[TASK on r2SCAN geometries] F-43m InSb containing 2.3×10²⁰ cm⁻³ of Si_Sb defects (1.56% of Sb sites), periodic array of neutral dopants, at the undoped r2SCAN+rVV10 lattice, no spin-orbit coupling (remark: not checked against measurements): ΔE_VBM (doped minus undoped, host cores aligned) = 0.026 eV, spectral weight retained by the valence band edge = 99 %, proportion of the VBM wavefunction residing on Si = 0.9 %, energy shift of the bottom of the conduction band on doping, with the cores of the host atoms lined up = 0.028 eV, unfolded spectral weight of the conduction band minimum = 100 %, percentage contribution of silicon to the conduction band minimum (CBM) = 0.7 %
[PBEsol] cubic Zr3Al in No. 221, random vacancies on the Al sublattice, 5.8 per 100 lattice sites, or 23% of the Al sites: typical Al–Al NN distance = 4.31 angstrom, typical separation of Al from its nearest Zr neighbour = 3.02 angstrom, typical Zr–Zr NN distance = 3.03 angstrom
[HSE06] diamond cubic Si in Fd-3m, Pt on Si's site next to interstitial Li, in its lowest form at each charge (remark: the spin is unsure; a charge isn't stable at this strain): change in defect formation energy at -2% biaxial strain in the (001) plane, most favorable orientation, charge state -1, Fermi level at the VBM = -121 meV, change in defect formation energy at +2% biaxial strain in the (001) plane, most favorable orientation, charge state -1, Fermi level at the VBM = -321 meV
[G0W0@r2SCAN + r2SCAN relaxation energies] MgZn3Se4 in P-43m, interstitial As, an ordered alloy (remark: a lower state may be missing; a charge may not be stable; the host's gap may be too narrow; not converged with the cell's size; not checked against measurements): transition level ε(+1/0) measured from the VBM = 2.04 eV, transition level ε(0/-1) measured from the VBM = 2.02 eV
[r2SCAN+rVV10] a 5-atom Fe cluster on hydroxylated monoclinic HfO2(-111), with 2.3 terminal OH and 2.3 bridging OH per nm², lowest heaped or upright form: r_min(Fe-Fe) within the cluster = 2.26 angstrom, min. distance to a surface oxygen atom = 2.00 angstrom, net Bader charge of the cluster = 0.72 e, net spin magnetisation of the cluster by Hirshfeld partitioning = 14.5 μ_B, metal–support adhesion energy of the whole cluster, with the free cluster held in its adsorbed shape (positive if bound) = 4.42 eV
[r2SCAN+rVV10 on rescaled rev-vdW-DF2 geometries] one Ta atom replacing an Ni atom in the topmost plane of the spin-polarized, ferromagnetic Ni(111) surface (remark: the same calculation in rev-vdW-DF2 missed its lab check on pure metals): substitution energy of Ta for Ni relative to solid Ta and ferromagnetic bulk Ni = -0.26 eV, impurity segregation energy, E(this site) − E(same site type 4.0 Å deep) = 0.24 eV
[r2SCAN] cubic WN in No. 221, Cd(N) center (remark: not checked against measurements): solution energy of Cd relative to bulk Cd and N2 = 5.60 eV
[CCSD(T)//ωB97X-D3(BJ)] the gas-phase dissociative electron attachment e⁻ + Sn(GeH3)Cl3 → Sn(GeH3)Cl2⁻ + Cl (remark: not checked against measurements): 0 K thermochemical threshold energy = 0.37 eV